With rev-vdW-DF2, we obtain for rhombohedral Au2TeBr6 (R-3) a hole conductivity effective mass (directional harmonic mean) of 1.252 m0, a modulus of rigidity (Hill average) of 4.84 GPa, an aggregate Young's modulus Y (VRH) of 13.37 GPa, a single-crystal elastic constant C11 of 30.36 GPa and a single-crystal elastic constant C12 of 23.81 GPa.

In experiments on KMnCl3 (orthorhombic, Pnma), the ordered moment is 3.78 μB (for Mn, 1.4 K). Calculations on cubic perovskite potassium manganese chloride with r2SCAN meta-GGA yield a hole conductivity effective mass (directional harmonic mean) of 1.251 m0 and a maximum spin magnetic moment on a single atom of 4.484 μB.

Calculations on rhombohedral CaSiH6 (R-3) with DFT (PBEsol) yield a hole conductivity effective mass (directional harmonic mean) of 0.597 m0.

Calculations on rhombohedral Al3ScN4 (R3m) (-0.75% isotropic strain within the (11-20) plane) with AK13 (remark: doubtful) yield a hole conductivity effective mass (directional harmonic mean) of 1.252 m0.

With DFT (PBEsol), we obtain for LaLuAl2O6 (P4/mmm) (remark: doubtful) a hole conductivity effective mass (directional harmonic mean) of 0.844 m0.

With DFT-LDA, we obtain for trigonal HgCd2MgTe4 (P3m1) a hole conductivity effective mass (directional harmonic mean) of 0.130 m0.

Calculations on scheelite lutetium orthovanadate (+1.6% isotropic strain within the (001) plane) with mTASK (remark: doubtful) yield a hole conductivity effective mass (directional harmonic mean) of 2.656 m0.

Calculations on tetragonal Hf2Ba3S7 (I4/mmm) (+1.2% shear deformation between [110] and [001]) with MS1 yield a hole conductivity effective mass (directional harmonic mean) of 0.834 m0.

With r²SCAN+D3(BJ), we obtain for monoclinic arsenic monoxide (AsO) (C2/c) (at a pressure of 3 GPa) a hole conductivity effective mass (directional harmonic mean) of 0.695 m0.

Calculations on orthorhombic CH4N2Te (Pnma) with PBEsol+D3(BJ) (remark: doubtful) yield a hole conductivity effective mass (directional harmonic mean) of 2.640 m0.

With r²SCAN+rVV10, we obtain for rhombohedral SnGeO3 (R-3) a hole conductivity effective mass (directional harmonic mean) of 0.484 m0.

Calculations on rhombohedral Sr2SeI2 (R-3m) with r²SCAN+D3(BJ) yield a hole conductivity effective mass (directional harmonic mean) of 0.719 m0, a modulus of rigidity (Hill average) of 10.18 GPa, an aggregate Young's modulus Y (VRH) of 25.62 GPa, a single-crystal elastic constant C11 of 42.26 GPa and a single-crystal elastic constant C12 of 10.83 GPa.

Calculations on tetragonal AgMgRbTe2 (I-4m2) with HSE06 hybrid DFT (remark: doubtful) yield a hole conductivity effective mass (directional harmonic mean) of 0.875 m0.

With HLE16, we obtain for C13H10N4S5 (C2) a hole conductivity effective mass (directional harmonic mean) of 1.577 m0.

Calculations on orthorhombic tantalum pentoxide (Ta2O5) (Pbam) (+2% strain applied along the [100] axis) with r2SCAN meta-GGA (remark: doubtful) yield a hole conductivity effective mass (directional harmonic mean) of 5.026 m0.

With r²SCAN+D3(BJ), we obtain for orthorhombic carbon dioxide (CO2) (Pbcn) (at a pressure of 2 GPa) (remark: doubtful) a hole conductivity effective mass (directional harmonic mean) of 2.499 m0.